Calculations on thermal ALD of Ni2Si on Ni-terminated δ-Ni2Si(100) (axes b < a < c) from NiCp2, then Si3H8 (doses: 10 Pa for 2 s then 100 Pa for 10 s, with 5 s purges) with a mean-field microkinetic model on rev-vdW-DF2 (worse than guessing on published processes) (remark: this model missed its lab check; the model has no sink for the precursor's carbon, so any that stays limits growth; saturation is unsure, as dense layers rebuild the surface; no growth of Ni2Si, with solid SiC favoured; that may be false, as this functional puts deposition too far uphill) yield a net growth per cycle (GPC) of Ni at 100 °C of 0.00 atoms/nm² and a net growth per cycle (GPC) of Si at 100 °C of 0.00 atoms/nm². Calculations on AB-type thermal ALD of NiSi on Ni/Si-terminated NiSi(111) (A = Ni(iPr-dad)2, B = Si2H6) (doses: 10 Pa for 2 s then 100 Pa for 10 s, with 5 s purges, iPr-dad: 1,4-diisopropyl-1,4-diazabutadiene) with a mean-field microkinetic model on rev-vdW-DF2 (worse than guessing on published processes) (remark: this model missed its lab check; growth from the precursor alone may be false; the model has no sink for the precursor's carbon, so any that stays limits growth; no growth of NiSi, with solid C favoured; that may be false, as this functional puts deposition too far uphill) yield a net growth per cycle (GPC) of Ni at 200 °C of 0.00 atoms/nm² and a net growth per cycle (GPC) of Si at 200 °C of 0.00 atoms/nm². Calculations on Ni(iPr-DAD)2/SiH3N(CH3)2 thermal ALD of NiSi2 on Si-terminated NiSi2(111) (doses: 10 Pa for 2 s then 100 Pa for 10 s, with 5 s purges, iPr-dad: 1,4-diisopropyl-1,4-diazabutadiene) with a mean-field microkinetic model on r²SCAN+rVV10//rev-vdW-DF2 (worse than guessing on published processes) (remark: this model missed its lab check; growth from the precursor alone may be false; the model has no sink for the precursor's carbon, so any that stays limits growth; no growth of NiSi2, with solid Si3N4 favoured; that may be false, as this functional puts deposition too far uphill) yield a net growth per cycle (GPC) of Ni at 200 °C of 0.00 atoms/nm² and a net growth per cycle (GPC) of Si at 200 °C of 0.00 atoms/nm².